We ran r2SCAN meta-GGA on an O atom (of a hydroxyl; neighbours Zn at 1.94 Å (which has 4 O), In at 2.15 Å (5 O), In at 2.30 Å (5 O); H at 1.016 Å; 1.02 Å from the defect) at interstitial H (charge +1; as a hydroxyl; nearest metals In at 2.5 Å, Ga at 2.5 Å, Zn at 2.5 Å, In at 2.5 Å and In at 3.0 Å) in amorphous InGaZnO4 (a-InGaZnO4) (remark: not checked against measurements; a learned potential made the glass; without the cell's charged background, about 0.2 eV higher per unit of positive charge; with the core hole its sign may differ) and found that its O 1s binding energy shift in the initial-state approximation, relative to the O mean in the pristine film is 0.92 eV and its change in the atom's initial-state O 1s binding energy on introducing the defect is 1.70 eV.